We ran HSE06//r2SCAN+rVV10 on α-quartz SiO2(10-10) with 7.6 vicinal silanols per nm², after adsorbing 6.1 HF per nm² (1.31 nm² supercell) and found that its highest occupied level of the slab's upper half (relative to vacuum) is -9.11 eV and its lowest unoccupied level of the slab's upper half (relative to vacuum) is -1.45 eV.
We ran HSE06//r2SCAN+rVV10 on a β-Si$_{3}$N$_{4}$(10$\bar{1}$0) slab with 1.5 HBr adsorbed per nm² of its initially bare face (1.32 nm² supercell) (remark: a rebuilt layer, which a real surface needn't reach) and found that its highest occupied level of the slab's upper half (relative to vacuum) is -5.92 eV and its lowest unoccupied level of the slab's upper half (relative to vacuum) is -2.69 eV.